Computed values

crystal	symmetry	theory	result
monoclinic Na₂Pb₃ThSe₆	C2/m	r²SCAN+SOC	SOC-induced valence-band spin splitting 0.00 meV; linear-in-k valence-band spin-splitting parameter 0.00 eV Å; energy separation of the spin-split conduction bands 0.00 meV; linear spin-splitting coefficient of the conduction band 0.00 eV Å
InUCl4	C2/c	DFT-HSE06	max. abs. magnetic moment per U atom (within atomic spheres) 2.71 μ_B
orthorhombic LaYSc₄	Cmcm	DFT-r2SCAN	elastic constant C44 39.2 GPa; elastic constant C55 20.0 GPa; elastic constant C66 19.5 GPa
monoclinic PtTe₂Br	C2/m	r²SCAN+rVV10	average interband ε₂ between 800 and 2500 nm 15